Calculated properties

barium cuprate (Cmmm, #65)
functional: HSE12
calculated E_gap: 0.0 eV